crystal & symmetry & system & method & remark & result \\
\hline
surface-bound O atom on a slab of RuAl(110) with Al and Ru in the top layer & - & the most weakly bound atom of an adsorbed layer of 5.3 O atoms/nm² (4 per cell), with the others left on the surface, most stable site & rev-vdW-DF2 & - & height of the oxygen atom over the uppermost atoms of the pristine surface 1.24 Å; minimum O–Al interatomic distance 1.81 Å; minimum O–Ru interatomic distance 2.15 Å; r(O···O) to the closest other O in the layer 3.06 Å; O Bader charge -1.40 e \\
β-Si3N4(0001) slab with 6.0 NH2 and 6.0 NH surface sites per nm² & - & reaction N-H* + InCp → N-In* + CpH (first ligand exchange), 1.50 nm² cell & transition-state theory on rev-vdW-DF2//r²SCAN+rVV10 & r2SCAN+rVV10 missed its lab check on barriers; the products lie above the transition state & log10 of the reaction rate per free site (s⁻¹) from the gas phase at 1 Torr and 100 °C -8.2; log10 of the reaction rate per free site (s⁻¹) from the gas phase at 1 Torr and 200 °C -6.2; log10 of the reaction rate per free site (s⁻¹) from the gas phase at 1 Torr and 300 °C -4.9; log10 of the reaction rate per free site (s⁻¹) from the gas phase at 1 Torr and 400 °C -4.0; lg(k/s⁻¹) for passage over the barrier from the adsorbed state at 100 °C -1.6; lg(k/s⁻¹) for passage over the barrier from the adsorbed state at 200 °C 1.2 \\
clean Mo(110) & - & ordered monolayer of the carboxylic acid C12H22O2 (R-COOH → RCOO* + ½ H2, R = undec-10-enyl), 4.77 molecules per nm², 1 per cell & r²SCAN+rVV10 on rev-vdW-DF2 geometries & this kind of calculation missed its lab check; such changes were mostly too negative; a carboxylate has bent over, and binds through its carbon too & WF shift vs. uncoated substrate -0.56 eV \\
a free-standing (011) film of 4 cation layers cut from polar orthorhombic (Pca21) HfO2 & - & polar axis c, with 3 H2O taken up on each face and 1 × (H⁺ taken off on the positive face and H⁺ added on the negative face) per 37 Å² cell & HSE06 on r²SCAN+rVV10 geometries & not checked against measurements; the bare film is only metastable & reaction energy ΔE_rxn for H2O uptake (per cell, bare-film reference, negative if downhill) -8.360 eV \\
Si3N4 capped with SiO2 & - & N atom (bonded to 3 Si at 1.71 to 1.75 Å; 2.8 Å from the defect's centre; 6.4 Å into the amorphous Si3N4 from the other interface) at an N vacancy (charge +1; 6.2 Å into the amorphous Si3N4 from the interface) in a stack & r²SCAN ΔSCF on HSE06 geometries & atoms' shifts narrowly missed their lab check; one small model of the interface & N 1s binding energy shift relative to the average inside the defect-free amorphous Si3N4 0.55 eV \\
Si0.5Ge0.5(100)-(2×1), with one H on each dimer atom & - & Mg atom (in C5H5Mg; bonded to 5 C, and to Si of the surface) of the adsorbed product of the step Si-H* + MgCp2 → Si-Mg(C5H5)* + CpH, coverage 0.82 per nm² & r²SCAN ΔSCF on r²SCAN+rVV10 geometries & not checked against measurements; one random arrangement of the alloy; the product may have lower forms & Mg 2p3/2 binding energy shift with respect to the Mg atom bonded to 10 C in MgCp2 vapour -1.37 eV; initial-state part of the Mg 2p3/2 shift (relative to Mg bonded to 10 C in gaseous MgCp2) 0.65 eV; final-state (screening) part of the Mg 2p3/2 shift (relative to Mg bonded to 10 C in gaseous MgCp2) -2.02 eV \\
zinc-blende GaAs & F-43m & Ta on Ga's site, net spin 0 μB at charge +2 and 1 μB at charge +1 & HISS & such values missed their lab check & free-to-bound emission linewidth at 0 K (electron capture in charge state +2) 0.14 eV \\
reaction of adsorbed cyclo[CH2CH2CHCHCH2CHCHCH] with adsorbed O to adsorbed cyclo[CCH2CH2CHCHCHCH2CH] and OH on Ir(100) & - & - & r²SCAN+rVV10//rev-vdW-DF2 & the same calculation in rev-vdW-DF2 missed its lab check & E_act vs. separately adsorbed reactants 0.67 eV \\
MoH2* + H* → MoH* + H2* step on the (110) facet of tetragonal-phase MoSi2 with Mo/Si termination & - & - & RPBE//rev-vdW-DF2 & the saddle has no imaginary mode on a rigid slab & E_act vs. separately adsorbed reactants 0.61 eV \\
gas-phase dissociation Co(acac)(C4H6) → Co(acac) + 1,3-C4H6 & - & acac: acetylacetonato, ligand: butadiene & ωB97M-V//ωB97X-D3(BJ) & not checked against measurements; spin-contaminated & bond dissociation energy at 0 K 1.92 eV \\
vacuum-separated HfO2 (111) slab containing 6 cation planes and constructed from the non-centrosymmetric orthorhombic structure (space group Pca2_1) & - & polar axis c, with 1 × (OH⁻ added on the positive face and H⁺ added on the negative face), doped with 1 Ti for Hf per 45 Å² cell, dopants in the outermost cation layer at the polarization's positive face & r²SCAN+rVV10 & this method missed its lab check & segregation energy ΔE_seg with respect to the slab's middle layers (negative values favour segregation) -0.395 eV per Ti \\
perovskite SrHfO3 with 1 substitutional Zn_Hf and 1 V_O in 8 formula units & - & lowest arrangement found, stress-free, space group P1 & DD-PBE0 on r²SCAN+rVV10 geometries & not checked against measurements & calculated E_gap 4.3 eV \\